Relaxed structures from a DFT study of these cases:
- C on O's site with added H near the interface of amorphous Al2O3 on amorphous InGaZnO4
- C on O's site near the interface of amorphous Al2O3 on amorphous InGaZnO4

They can include metastable forms and reference structures, such as a clean host or a free molecule. Learned potentials proposed many of the starting structures, and made any amorphous part.

A periodic cell (Al52CGa20HIn20O157Zn20, charge +5), relaxed in r2SCAN:
271
Lattice="11 0 0 0 11 0 0 0 25.6374" pbc="T T T"
Ga 8.322 3.621 0.209
O 7.583 9.451 0.225
O 0.286 9.886 0.283
In 2.564 3.855 0.429
Zn 6.886 0.185 0.642
Zn 3.541 0.455 0.625
O 5.722 7.19 0.687
O 9.055 5.219 0.911
Ga 5.801 5.322 0.932
In 10.985 6.094 1.01
In 9.404 9.046 1.048
In 3.595 7.504 1.1
O 1.404 7.671 1.144
O 5.893 3.18 1.194
O 3.938 5.261 1.38
O 3.08 2.14 1.609
Zn 10.9 2.852 1.604
O 8.987 2.642 1.681
O 3.362 9.79 1.669
O 0.407 0.948 1.774
Zn 1.476 9.603 1.857
O 0.922 4.416 2.136
O 5.884 0.238 2.387
O 9.582 7.428 2.513
Ga 5.869 2.051 2.58
O 8.841 10.467 2.591
Zn 8.492 5.64 2.689
O 6.476 5.495 2.85
Ga 10.378 0.284 3.124
O 4.286 7.617 3.116
Zn 4.575 4.617 3.166
Ga 2.844 1.901 3.377
In 4.428 9.82 3.501
Zn 8.752 2.843 3.56
O 0.411 9.677 3.557
O 1.093 6.745 3.733
O 4.58 2.696 3.832
Ga 1.295 4.917 3.862
Ga 10.709 7.924 3.886
O 7.095 2.008 4.021
O 9.535 4.573 4.152
O 6.247 9.114 4.228
In 7.469 10.771 4.24
O 3.023 0.321 4.252
In 6.023 7.081 4.302
Zn 2.876 7.173 4.334
O 1.712 2.944 4.414
O 3.177 5.204 4.353
O 10.04 1.482 4.482
Zn 1.641 10.148 5.012
O 3.03 8.847 5.243
Zn 10.94 3.03 5.279
Ga 5.645 2.13 5.419
O 6.105 4.247 5.524
O 10.443 7.738 5.671
O 8.918 10.252 5.744
O 6.034 0.372 5.799
O 7.627 6.948 5.757
O 0.912 4.84 5.903
In 2.878 3.971 5.988
In 8.912 5.295 5.998
C 7.131 4.017 6.207
O 4.881 6.784 6.178
O 4.078 2.328 6.509
O 7.201 2.817 6.695
Zn 0.453 6.511 6.788
In 8.844 8.457 6.798
O 1.007 10.68 6.803
In 9.958 0.622 6.901
Zn 2.883 0.721 7.014
O 10.214 2.722 7.031
In 3.834 8.319 7.075
H 4.404 5.294 7.386
Zn 6.385 6.768 7.383
O 9.655 6.138 7.736
O 3.728 4.708 7.79
O 1.806 7.609 7.757
O 4.033 10.35 7.75
In 6.204 10.793 7.787
O 7.069 8.705 7.922
Ga 0.987 9.296 8.115
O 8.291 0.433 8.31
O 2.413 2.099 8.44
Ga 4.164 2.859 8.442
O 10.211 8.977 8.533
O 5.737 1.866 8.735
In 7.812 2.454 8.719
In 0.173 3.198 8.825
O 6.416 5.564 8.947
O 4.614 8.094 9.059
O 10.824 1.105 9.153
Zn 8.463 5.543 9.241
Zn 2.029 6.432 9.366
O 1.994 9.929 9.513
O 9.189 3.766 9.59
Ga 3.851 9.67 9.748
Zn 1.664 0.789 9.78
O 1.453 4.423 9.892
O 5.662 10.405 9.936
In 6.587 8.417 9.959
Ga 10.006 7.996 10.141
O 4.336 3.545 10.223
Ga 5.04 5.296 10.211
O 8.336 7.169 10.324
In 9.387 0.22 10.38
O 3.509 6.335 10.534
O 0.448 6.96 10.476
Zn 5.836 1.287 10.649
O 7.806 1.631 10.707
Ga 2.663 3.443 11.067
O 9.74 9.412 11.309
O 2.049 1.747 11.377
O 3.556 9.344 11.659
In 9.055 2.934 11.818
In 0.852 5.524 11.908
O 5.585 5.844 11.919
Ga 4.36 7.406 11.876
O 6.007 8.403 11.976
O 10.152 1.042 12.213
Zn 7.559 6.446 12.198
O 10.906 3.691 12.321
O 5.119 1.112 12.367
O 2.642 4.488 12.549
O 8.162 4.665 12.472
Zn 5.203 10.185 12.582
Ga 0.916 1.322 12.791
Ga 9.878 9.054 13.145
Ga 2.323 9.068 13.151
O 3.293 7.363 13.342
O 8.42 7.851 13.3
Zn 4.324 4.868 13.39
O 0.562 8.27 13.431
O 1.593 10.782 13.591
Ga 5.948 1.999 13.701
O 7.828 2.163 13.675
O 0.111 5.701 13.811
O 5.868 3.82 13.941
Al 7.707 4.109 14.088
Al 10.946 3.97 14.185
O 6.361 10.196 14.193
O 0.655 2.288 14.316
Ga 7.064 8.517 14.315
O 9.527 10.067 14.634
Al 0.496 7.069 14.793
In 9.304 1.167 14.905
O 9.32 3.688 14.933
O 3.112 9.262 14.931
O 7.449 5.656 15.014
O 4.118 5.705 15.246
Al 3.642 7.535 15.23
O 5.667 7.617 15.27
O 5.376 1.495 15.407
Al 1.932 10.502 15.39
O 1.978 6.775 15.621
O 3.058 3.386 15.703
Al 5.801 5.745 15.815
Al 6.197 10.983 15.789
O 0.687 4.229 15.924
O 10.13 7.363 15.855
Al 1.38 2.488 16.038
Al 2.451 5.045 16.001
O 7.985 8.382 16.133
O 2.255 0.983 16.199
Al 8.552 6.541 16.169
O 0.546 9.712 16.223
O 7.858 0.33 16.302
Al 9.804 9.126 16.255
Al 4.579 2.802 16.387
O 10.512 1.874 16.567
O 5.721 4.166 16.747
Al 9.722 3.533 16.753
O 5.486 9.778 16.83
Al 6.392 8.227 16.995
O 8.907 5.126 17.199
O 8.016 2.819 17.306
O 6.745 6.425 17.338
O 3.949 7.684 17.267
Al 7.233 4.345 17.657
O 2.764 10.222 17.702
O 2.506 5.218 17.769
Al 7.872 1.173 17.863
O 4.284 1.978 17.896
Al 4.163 9.323 17.889
Al 1.052 9.641 17.935
O 1.552 2.582 17.99
Al 2.652 1.065 18.091
Al 2.708 6.878 18.303
O 10.084 9.158 18.261
O 10.337 3.528 18.504
O 1.346 7.997 18.46
O 6.437 0.533 18.648
Al 10.888 1.787 18.627
Al 1.188 4.296 18.635
O 6.744 8.503 18.724
O 0.841 0.189 18.777
O 9.306 0.854 18.804
O 0.153 5.754 18.839
Al 9.483 5.073 19.187
Al 7.226 6.802 19.19
O 8.975 6.88 19.237
Al 10.727 7.447 19.185
O 7.456 4.804 19.343
Al 5.086 1.543 19.456
Al 9.482 10.289 19.582
O 4.556 9.351 19.654
Al 6.373 9.98 19.811
O 3.34 0.911 19.858
O 3.429 6.747 19.914
O 1.914 4.221 20.314
O 0.479 1.895 20.402
O 5.97 2.834 20.419
O 5.94 6.417 20.364
O 8.009 10.151 20.476
Al 0.983 0.17 20.666
Al 4.827 7.78 20.746
Al 6.142 4.645 20.79
O 2.104 9.752 20.834
O 5.573 0.38 20.891
O 9.759 4.751 20.91
O 0.128 7.491 20.923
Al 3.761 10.511 20.931
Al 2.948 5.478 21.048
O 10.477 10.281 20.998
Al 1.315 2.975 21.446
O 6.193 8.809 21.474
O 4.383 4.596 21.658
Al 1.68 8.158 21.741
Al 6.592 1.693 21.766
Al 0.046 5.797 21.776
O 3.608 8.171 22.027
O 1.8 6.261 22.135
Al 7.624 9.608 22.114
O 8.266 2.312 22.181
Al 8.897 4.135 22.348
O 7.21 4.833 22.279
O 0.984 0.448 22.489
O 2.691 2.443 22.507
O 0.396 3.922 22.581
O 3.869 10.915 22.749
Al 10.624 10.197 22.812
Al 4.146 3.357 22.907
O 7.066 0.115 23.024
O 9.083 9.044 22.957
O 5.612 2.371 23.116
O 9.825 5.921 23.096
Al 2.452 0.822 23.278
O 0.791 8.838 23.261
Al 4.16 7.892 23.649
Al 6.618 5.742 23.673
O 5.062 6.431 23.709
Al 9.302 7.441 23.745
Al 5.375 10.823 23.695
Al 8.629 1.567 23.776
O 9.994 0.463 24.162
O 9.308 3.465 24.153
O 7.611 7.136 24.206
O 5.377 9.123 24.242
Al 0.086 3.876 24.275
O 4.086 3.457 24.688
O 2.858 8.047 24.808
O 2.124 0.502 24.947
Al 5.716 2.599 25.009
Al 1.069 8.402 24.997
O 6.716 4.564 25.062
O 1.059 5.072 25.143
O 5.198 0.773 25.221
O 7.506 1.904 25.157
O 10.294 7.655 25.219
Al 6.567 8.2 25.173
O 0.545 2.542 25.358
Al 0.418 0.704 25.483

A periodic cell (Al52CGa20HIn20O157Zn20, charge +7), relaxed in r2SCAN:
271
Lattice="11 0 0 0 11 0 0 0 25.6374" pbc="T T T"
Ga 8.345 3.507 0.092
In 2.512 3.898 0.425
O 7.489 9.472 0.37
Zn 3.506 0.431 0.611
O 5.677 7.032 0.647
Zn 6.85 0.272 0.771
O 0.024 10.732 0.838
In 9.442 9.358 0.984
O 5.897 3.11 1.14
Ga 5.786 5.15 1.068
In 3.608 7.365 1.077
O 1.444 7.756 1.081
O 9.069 2.523 1.484
In 10.966 6.259 1.46
Zn 10.93 2.962 1.64
O 3.893 5.099 1.568
O 9.148 5.151 1.564
Zn 1.433 9.639 1.599
O 3.365 9.771 1.598
O 3.305 2.096 1.716
O 1.041 4.476 2.222
O 5.916 0.446 2.549
Ga 5.184 2.144 2.457
O 9.556 7.844 2.528
O 0.726 1.552 2.743
O 6.512 5.554 2.75
O 8.893 10.68 2.668
Zn 8.274 6.379 2.845
Zn 8.697 3.655 2.985
O 4.037 7.422 3.112
Ga 10.498 0.325 3.259
Ga 2.409 1.991 3.373
In 4.254 9.603 3.443
Zn 3.959 4.66 3.489
O 0.625 9.763 3.515
O 0.718 6.706 3.68
O 7.053 3.118 3.92
O 4.327 2.75 3.97
Ga 10.626 8.208 3.987
O 6.109 8.923 3.983
In 7.313 10.583 3.985
Ga 0.713 4.809 4.097
In 5.819 6.821 4.246
Zn 2.52 7.104 4.312
O 3.169 0.471 4.373
O 10.035 3.959 4.405
O 1.754 3.261 4.612
O 8.139 6.447 4.89
O 10.124 0.891 5.005
C 6.908 3.653 5.078
O 3.406 5.551 5.074
O 3.07 8.795 5.132
Zn 1.757 10.206 5.11
O 5.953 4.445 5.348
Ga 4.388 1.485 5.413
O 6.164 0.899 5.514
Zn 0.074 2.455 5.493
H 6.781 1.645 5.608
O 10.37 8.563 5.752
O 7.92 9.917 5.877
O 7.763 3.321 6.012
O 0.639 5.362 6.019
In 9.357 4.955 6.148
O 5.725 7.107 6.342
In 2.499 4.285 6.521
In 7.951 7.87 6.48
In 9.794 10.568 6.59
O 3.657 2.397 6.781
O 1.054 10.783 6.81
Zn 0.235 7.083 6.854
In 4.063 8.293 6.924
O 0.995 2.851 7.188
Zn 5.764 5.301 7.175
O 4.526 10.372 7.205
O 9.373 6.615 7.461
Zn 2.043 1.288 7.599
O 1.87 7.866 7.583
In 6.608 10.741 7.628
O 8.571 0.682 7.957
O 9.52 3.945 8.069
O 4.083 4.669 8.077
Ga 1.083 9.466 8.107
O 7.312 8.833 8.228
O 6.011 1.774 8.42
In 7.815 2.788 8.356
O 6.947 4.725 8.54
Ga 4.382 2.661 8.573
O 10.297 9.374 8.584
Zn 8.596 5.604 9.031
O 4.317 8.307 9.009
O 3.306 1.133 9.106
In 0.19 3.242 9.147
Ga 4.065 10.284 9.095
O 0.179 1.151 9.448
O 2.196 9.807 9.515
Zn 2.349 7.709 9.648
In 9.433 0.182 9.902
O 1.996 3.862 9.936
Ga 4.386 5.219 9.921
O 5.755 10.451 9.893
Ga 10.038 8.103 10.026
In 6.403 8.205 9.954
O 0.514 7.076 10.214
Zn 1.755 0.486 10.335
O 4.618 3.373 10.344
O 8.478 7.111 10.263
O 8.109 1.812 10.389
Zn 6.169 1.306 10.543
O 5.596 6.375 10.69
O 3.063 6.324 10.753
O 10.399 4.137 10.868
O 9.755 9.563 11.211
Ga 3.023 3.008 11.299
In 1.161 5.335 11.434
O 2.234 1.448 11.838
Ga 4.326 7.427 11.833
In 9.084 2.891 11.931
O 3.413 9.197 11.903
Zn 8.237 6.367 12.06
O 5.958 8.505 12.072
O 5.209 1.215 12.194
Zn 5.042 10.301 12.438
O 8.091 4.604 12.497
O 2.741 4.266 12.561
O 10.151 1.271 12.746
Ga 9.834 9.086 13.009
Ga 0.971 1.302 13.15
O 8.4 7.876 13.233
O 0.566 8.235 13.232
Ga 2.202 9.21 13.257
O 0.234 5.491 13.406
O 3.903 6.905 13.483
Ga 5.847 2.083 13.653
O 7.727 2.232 13.713
Zn 4.129 4.932 13.67
Ga 6.713 8.432 13.843
O 5.771 3.908 13.921
O 1.457 10.753 13.954
Al 7.636 4.115 14.131
O 6.267 10.202 14.102
O 0.958 2.684 14.28
Al 0.569 6.898 14.425
Al 0.006 4.124 14.463
O 9.568 10.02 14.538
In 9.248 1.123 14.832
O 9.342 3.778 14.921
O 3.051 9.095 14.937
O 7.456 5.623 15.086
Al 3.723 7.434 15.269
O 5.804 7.631 15.324
O 5.314 1.493 15.35
O 1.988 6.63 15.371
O 10.215 7.193 15.492
O 4.17 5.675 15.628
Al 1.986 10.357 15.709
Al 6.17 10.965 15.688
O 3.049 3.407 15.836
Al 9.874 8.951 15.949
Al 5.871 5.744 15.974
Al 1.392 2.511 16.102
O 0.637 4.313 16.137
Al 2.482 5.066 16.135
Al 8.678 6.477 16.102
O 7.819 0.33 16.241
O 2.217 0.982 16.264
O 10.536 1.898 16.424
Al 4.605 2.789 16.419
O 8.267 8.256 16.375
O 0.474 9.605 16.381
Al 9.739 3.511 16.809
O 5.819 4.077 16.804
O 5.542 9.775 16.828
Al 6.597 8.279 16.973
O 8.093 2.773 17.33
O 8.945 5.13 17.252
O 3.888 7.686 17.262
O 6.713 6.42 17.458
O 2.721 10.13 17.604
Al 7.311 4.295 17.716
Al 7.925 1.108 17.832
O 4.282 1.907 17.895
O 2.444 5.255 17.876
Al 4.196 9.302 17.858
Al 2.628 1.026 18.123
O 1.524 2.563 18.071
Al 0.953 9.545 18.106
Al 2.76 6.889 18.38
O 10.319 3.48 18.607
O 1.376 7.916 18.596
O 6.501 0.52 18.698
Al 1.16 4.289 18.707
O 6.83 8.543 18.749
O 10.218 9.063 18.65
O 9.365 0.784 18.804
Al 10.923 1.766 18.774
O 0.922 0.181 18.874
O 0.13 5.694 19.118
Al 7.261 6.833 19.198
Al 5.096 1.491 19.43
O 7.533 4.682 19.422
Al 9.458 5.017 19.388
Al 10.721 7.427 19.367
O 8.976 6.81 19.464
O 4.592 9.323 19.645
Al 9.506 10.268 19.71
Al 6.423 9.976 19.823
O 3.384 0.825 19.865
O 3.526 6.719 19.949
O 5.945 2.807 20.402
O 1.967 4.178 20.35
O 6.009 6.383 20.374
O 0.493 1.871 20.558
O 8.024 10.176 20.584
Al 4.888 7.739 20.744
Al 1.017 0.144 20.77
Al 6.17 4.627 20.788
O 5.595 0.334 20.943
O 2.127 9.719 20.907
Al 3.021 5.433 21.034
Al 3.805 10.433 20.959
O 0.165 7.477 21.085
O 10.499 10.302 21.127
O 9.758 4.678 21.161
Al 1.384 2.99 21.524
O 6.227 8.742 21.503
O 4.427 4.542 21.637
Al 6.488 1.709 21.714
Al 0.161 5.768 21.829
Al 1.772 8.111 21.79
O 3.692 8.181 22.043
Al 7.667 9.467 22.141
O 8.199 2.099 22.24
O 1.94 6.254 22.155
O 7.23 4.702 22.311
Al 8.783 3.822 22.355
O 2.772 2.365 22.491
O 1.049 0.332 22.637
O 0.65 4.029 22.7
O 3.926 10.833 22.808
Al 4.16 3.365 22.918
Al 10.724 10.033 22.871
O 9.143 8.975 23.012
O 5.608 2.341 23.139
O 7.092 10.882 23.192
Al 2.55 0.79 23.298
O 10.326 6.08 23.407
O 0.888 8.661 23.399
O 5.203 6.289 23.561
Al 4.268 7.701 23.61
Al 8.371 1.082 23.712
Al 6.75 5.657 23.722
Al 5.379 10.651 23.787
Al 9.4 7.462 23.898
O 9.961 0.394 24.102
O 9.315 3.763 24.132
Al 0 4.431 24.246
O 7.71 7.078 24.303
O 5.361 8.973 24.332
O 4.07 3.47 24.708
O 2.964 7.527 24.744
Al 1.172 7.506 24.819
O 2.106 0.669 24.977
Al 5.697 2.543 24.995
O 7.502 1.824 25.09
O 6.818 4.536 25.145
Al 0.361 0.958 25.163
O 5.189 0.713 25.252
O 1.035 5.515 25.279
Al 6.598 8.122 25.277
O 0.568 2.821 25.378
O 10.293 7.8 25.403

A periodic cell (Al52CGa20HIn20O157Zn20, charge +7), relaxed in r2SCAN:
271
Lattice="11 0 0 0 11 0 0 0 25.6374" pbc="T T T"
Ga 8.319 3.536 0.122
O 7.5 9.48 0.342
In 2.506 3.93 0.427
Zn 3.485 0.406 0.577
Zn 6.852 0.268 0.736
O 5.708 7.042 0.675
O 10.986 10.722 0.858
O 5.909 3.126 1.123
Ga 5.761 5.164 1.053
In 3.596 7.371 1.085
O 1.414 7.742 1.068
In 9.415 9.319 1.05
In 10.898 6.252 1.441
O 9.088 2.49 1.452
O 3.882 5.134 1.53
O 3.283 2.091 1.647
Zn 10.943 2.939 1.619
O 9.027 5.121 1.565
Zn 1.433 9.627 1.573
O 3.362 9.76 1.569
O 0.992 4.489 2.164
Ga 5.144 2.091 2.352
O 5.886 0.413 2.474
O 9.547 7.753 2.562
O 0.746 1.549 2.72
O 8.896 10.651 2.712
O 6.313 5.452 2.874
Zn 8.746 3.534 3.013
Zn 8.221 6.242 2.951
O 4.055 7.502 3.097
Ga 10.53 0.302 3.227
Ga 2.439 1.988 3.341
In 4.287 9.662 3.424
Zn 4.329 4.671 3.494
O 0.652 9.74 3.483
O 0.797 6.703 3.666
O 4.345 2.728 3.873
O 7.189 2.932 3.989
Ga 0.768 4.818 4.048
Ga 10.675 8.178 3.969
O 6.143 8.979 3.981
In 7.302 10.705 4.031
O 3.179 0.454 4.31
In 5.8 6.944 4.284
Zn 2.599 7.079 4.326
O 10.089 3.99 4.372
O 1.783 3.27 4.561
O 8.08 6.407 4.93
O 10.197 0.875 4.981
O 3.563 5.54 5.031
Zn 1.805 10.151 5.08
C 7.05 3.391 5.178
O 3.142 8.764 5.196
Ga 4.533 1.472 5.287
O 6.153 0.74 5.468
Zn 0.114 2.456 5.458
O 6.005 4.016 5.526
O 10.513 8.545 5.739
O 8.017 9.819 5.853
O 8.03 3.222 6.037
O 0.717 5.348 5.993
In 9.424 4.944 6.144
In 2.582 4.224 6.419
O 5.745 7.06 6.417
In 9.864 10.527 6.535
In 7.921 7.839 6.559
O 3.692 2.253 6.675
Zn 0.324 7.065 6.812
O 1.093 10.717 6.799
In 4.079 8.267 7.028
O 1.073 2.807 7.147
Zn 5.793 5.189 7.141
O 9.427 6.631 7.431
O 4.552 10.293 7.385
In 6.629 10.786 7.353
Zn 2.135 1.215 7.451
O 1.909 7.837 7.67
O 8.625 0.649 7.896
O 4.114 4.496 7.925
O 9.651 3.965 8.131
Ga 1.114 9.457 8.14
In 7.934 2.711 8.245
O 7.224 8.913 8.28
O 6.08 1.688 8.424
Ga 4.422 2.545 8.449
O 7.117 4.656 8.44
O 10.317 9.356 8.599
Zn 8.758 5.562 8.996
O 3.284 1.105 9.06
In 0.385 3.307 9.111
O 4.302 8.309 9.159
Ga 4.077 10.271 9.228
O 0.154 1.222 9.457
O 2.036 4.474 9.646
H 6.238 5.321 9.561
O 2.17 9.798 9.595
Zn 2.264 7.699 9.711
In 9.442 0.163 9.832
Ga 3.872 5.031 9.805
In 6.318 7.998 9.888
O 5.569 5.954 9.953
Ga 10.025 8.109 10.048
O 4.553 3.265 10.22
O 8.466 7.061 10.22
Zn 1.736 0.56 10.271
O 0.478 7.08 10.343
O 8.121 1.795 10.381
O 5.524 10.508 10.399
Zn 6.185 1.368 10.489
O 3.139 6.463 10.896
O 10.665 3.94 10.983
O 9.735 9.581 11.213
In 1.252 5.293 11.49
Ga 3.583 2.664 11.695
O 2.211 1.463 11.82
In 9.138 2.87 11.886
Ga 4.108 7.592 11.994
O 5.927 7.947 12.014
O 3.4 9.347 12.043
Zn 8.278 6.426 12.072
O 5.065 1.558 12.263
Zn 4.997 10.487 12.339
O 2.972 4.189 12.442
O 8.19 4.636 12.44
O 10.145 1.274 12.808
Ga 9.829 9.142 13.015
Ga 0.966 1.354 13.151
O 8.375 7.953 13.201
O 0.555 8.293 13.304
Ga 2.156 9.291 13.367
O 0.381 5.524 13.455
O 3.618 6.973 13.583
O 7.732 2.298 13.703
Zn 4.09 5.029 13.715
Ga 5.882 2.254 13.756
Ga 6.642 8.383 13.76
O 5.825 4.078 13.939
O 6.155 10.186 13.94
O 1.432 10.838 14.033
Al 7.722 4.203 14.09
O 1.022 2.744 14.274
Al 0.043 4.158 14.48
Al 0.597 6.947 14.491
O 9.549 10.044 14.555
In 9.245 1.141 14.832
O 9.374 3.829 14.901
O 7.496 5.693 15.05
O 3.017 9.152 15.03
O 5.281 1.515 15.343
O 5.772 7.64 15.274
Al 3.655 7.48 15.371
O 1.941 6.688 15.55
O 10.194 7.216 15.503
O 4.153 5.709 15.648
Al 6.115 10.945 15.583
Al 1.959 10.41 15.78
O 3.051 3.439 15.86
Al 5.882 5.733 15.914
Al 9.858 8.976 15.961
Al 1.39 2.536 16.119
Al 8.661 6.513 16.141
O 7.748 0.339 16.168
O 0.642 4.325 16.171
Al 2.473 5.088 16.196
O 2.237 1.027 16.311
O 10.536 1.921 16.386
O 8.249 8.294 16.386
O 0.445 9.644 16.415
Al 4.58 2.795 16.463
Al 9.732 3.52 16.806
O 5.818 4.079 16.774
O 5.507 9.784 16.761
Al 6.567 8.29 16.944
O 8.916 5.122 17.241
O 8.08 2.754 17.289
O 3.892 7.708 17.299
O 6.707 6.439 17.407
O 2.701 10.152 17.641
Al 7.3 4.271 17.704
Al 7.88 1.085 17.789
O 4.265 1.93 17.935
O 2.464 5.251 17.934
Al 4.193 9.337 17.866
O 1.494 2.58 18.097
Al 0.933 9.552 18.139
Al 2.604 1.05 18.17
Al 2.747 6.905 18.407
O 10.275 3.473 18.608
O 1.357 7.92 18.599
O 6.468 0.506 18.681
Al 1.134 4.303 18.72
O 6.777 8.552 18.723
O 10.199 9.064 18.66
O 9.333 0.771 18.758
Al 10.887 1.775 18.8
O 0.893 0.198 18.887
O 0.083 5.701 19.052
Al 7.224 6.842 19.17
O 7.503 4.682 19.401
Al 9.425 5.024 19.382
O 8.939 6.818 19.444
Al 10.695 7.423 19.36
Al 5.084 1.485 19.457
O 4.571 9.338 19.65
Al 9.482 10.275 19.705
Al 6.399 9.975 19.827
O 3.359 0.833 19.894
O 3.492 6.741 19.983
O 5.979 6.384 20.348
O 5.943 2.806 20.402
O 1.909 4.207 20.375
O 0.454 1.878 20.57
O 8.002 10.179 20.573
Al 0.991 0.147 20.779
Al 6.148 4.629 20.781
Al 4.871 7.743 20.756
O 5.584 0.339 20.942
O 2.091 9.711 20.892
Al 3.772 10.421 20.975
O 9.739 4.69 21.149
Al 2.993 5.442 21.056
O 0.156 7.452 21.073
O 10.468 10.309 21.127
Al 1.348 2.994 21.537
O 6.219 8.743 21.492
O 4.404 4.537 21.624
Al 6.489 1.708 21.719
Al 1.748 8.111 21.796
Al 0.142 5.764 21.853
O 3.677 8.221 22.047
Al 7.653 9.476 22.139
O 8.196 2.116 22.238
O 1.927 6.263 22.19
O 7.211 4.718 22.296
Al 8.769 3.844 22.361
O 2.741 2.376 22.495
O 1.037 0.326 22.621
O 0.609 4.034 22.703
O 3.905 10.847 22.808
Al 4.141 3.365 22.912
Al 10.702 10.04 22.876
O 9.125 8.982 23.007
O 5.596 2.353 23.124
O 7.079 10.905 23.174
Al 2.524 0.798 23.302
O 10.283 6.079 23.404
O 0.858 8.656 23.401
O 5.18 6.31 23.534
Al 4.25 7.724 23.614
Al 8.367 1.103 23.714
Al 6.725 5.673 23.708
Al 5.365 10.667 23.781
Al 9.376 7.47 23.9
O 9.951 0.401 24.094
O 9.284 3.772 24.144
Al 10.975 4.413 24.26
O 7.684 7.089 24.283
O 5.354 8.987 24.331
O 4.057 3.48 24.695
O 2.953 7.54 24.748
Al 1.158 7.496 24.826
O 2.062 0.639 24.97
Al 5.692 2.566 24.977
O 7.487 1.838 25.083
O 6.788 4.548 25.124
O 5.171 0.733 25.231
Al 0.328 0.951 25.185
O 1.002 5.524 25.261
Al 6.595 8.133 25.276
O 0.556 2.818 25.353
O 10.254 7.791 25.416
